Calculated properties

thortveitite-type Ca2As2O7 (space group C2/m) was studied in r2SCAN+rVV10, where its magnetic moment per atom equals 0.00 μB per atom.
Within DFT (r2SCAN), Tl2Ag2GeTe4 (space group No. 72) is found to have a magnetic moment per atom of 0.00 μB per atom.
Within DFT (r2SCAN), Nb2O3 (space group No. 182) is found to have a magnetic moment per atom of 0.00 μB per atom.
Within DFT (r2SCAN), V2Al3 (space group No. 12) is found to have a magnetic moment per atom of 0.00 μB per atom.